Computed values

crystal & symmetry & theory & remark & result & expt. \\
\hline
rhombohedral ScFrS$_2$ & R-3m & HSE06 & - & computed smallest valence-to-conduction band separation at the same k-point 3.06 eV; computed E$_g$ (with SOC) 2.44 eV; computed min. direct gap (incl. SOC) 2.98 eV & - \\
orthorhombic ZnTmCsS$_3$ & Cmcm & HSE06 & 4f levels left out & computed smallest valence-to-conduction band separation at the same k-point 3.74 eV & - \\
monoclinic K$_3$NpO$_8$ & P2$_1$/c & HSE06 & - & computed smallest valence-to-conduction band separation at the same k-point 2.53 eV; computed E$_g$ (with SOC) 2.48 eV & - \\
TlFeCl4 & P21/m & r2SCAN+U+rVV10 & - & computed smallest valence-to-conduction band separation at the same k-point 2.42 eV; computed E$_g$ (with SOC) 2.37 eV & - \\
Zn3In2O6 & P1 & HSE06 & - & computed smallest valence-to-conduction band separation at the same k-point 2.43 eV; computed E$_g$ (with SOC) 2.39 eV & Zn3In2O6 (lamellar, wurtzite-type ZnO slabs interspersed with InO3 lamella, R-3m): band gap = 2.6 eV \\
SmCu3Fe4O12 & Im-3 & HSE06 & 4f levels left out & computed smallest valence-to-conduction band separation at the same k-point 2.09 eV & - \\
monoclinic WZnO$_4$ & - & HSE06 & - & computed smallest valence-to-conduction band separation at the same k-point 4.44 eV; computed E$_g$ (with SOC) 4.41 eV; computed min. direct gap (incl. SOC) 4.44 eV & - \\
monoclinic BiLaSr$_2$O$_6$ & C2/m & HSE06 & - & computed smallest valence-to-conduction band separation at the same k-point 3.72 eV; computed E$_g$ (with SOC) 3.40 eV; computed min. direct gap (incl. SOC) 3.76 eV & - \\
monoclinic Cu$_3$POSe$_3$ & Cm & HSE06 & - & computed smallest valence-to-conduction band separation at the same k-point 1.52 eV; computed E$_g$ (with SOC) 1.28 eV & - \\
triclinic C$_{22}$H$_{28}$CuN$_2$O$_{10}$ & P-1 & HSE06 & - & computed smallest valence-to-conduction band separation at the same k-point 3.95 eV & - \\
monoclinic K$_4$PH & C2/c & HSE06 & - & computed smallest valence-to-conduction band separation at the same k-point 1.29 eV; computed E$_g$ (with SOC) 1.19 eV & - \\
monoclinic C$_5$H$_4$N$_2$O$_7$U & P2$_1$/c & HSE06 & - & computed smallest valence-to-conduction band separation at the same k-point 4.24 eV; computed E$_g$ (with SOC) 4.02 eV; computed min. direct gap (incl. SOC) 4.02 eV & - \\
orthorhombic CH$_5$FO$_4$PSc & P2$_1$2$_1$2$_1$ & HSE06 & - & computed smallest valence-to-conduction band separation at the same k-point 7.02 eV; computed E$_g$ (with SOC) 7.02 eV & - \\
La2MgWO6 & P-1 & HSE06 & - & computed smallest valence-to-conduction band separation at the same k-point 1.75 eV & - \\
hexagonal Sr$_7$H$_{12}$Br$_2$ & P-6 & HSE06 & - & computed smallest valence-to-conduction band separation at the same k-point 4.94 eV; computed E$_g$ (with SOC) 4.76 eV & - \\
Ba4ErRu3O12 & Cm & HSE06 & 4f levels left out & computed smallest valence-to-conduction band separation at the same k-point 1.61 eV & - \\
rhombohedral HfZnLa$_2$O$_6$ & R-3 & HSE06 & - & computed smallest valence-to-conduction band separation at the same k-point 5.98 eV; computed E$_g$ (with SOC) 5.93 eV; computed min. direct gap (incl. SOC) 5.95 eV & - \\
trigonal PuInCdCl$_6$ & P-31c & HSE06 & - & computed smallest valence-to-conduction band separation at the same k-point 3.10 eV & - \\
Sr(N3)Cl & P21/m & HSE06 & - & computed smallest valence-to-conduction band separation at the same k-point 5.79 eV; computed E$_g$ (with SOC) 5.59 eV & - \\
ScVO2Br2 & Pmm2 & r2SCAN+U+rVV10 & - & computed smallest valence-to-conduction band separation at the same k-point 1.38 eV & - \\
CuCmO2 & R-3m & HSE06 & - & computed smallest valence-to-conduction band separation at the same k-point 3.92 eV; computed E$_g$ (with SOC) 3.47 eV & - \\
orthorhombic TiNaF$_4$ & Pbcn & HSE06 & - & computed smallest valence-to-conduction band separation at the same k-point 3.64 eV & - \\
UBr3F & C2/m, No. 12 & HSE06 & - & computed smallest valence-to-conduction band separation at the same k-point 3.11 eV & - \\
monoclinic ordered Cs$_{0.5}$Rb$_{0.5}$SeH & Pm & r2SCAN+rVV10 & - & computed smallest valence-to-conduction band separation at the same k-point 3.05 eV & - \\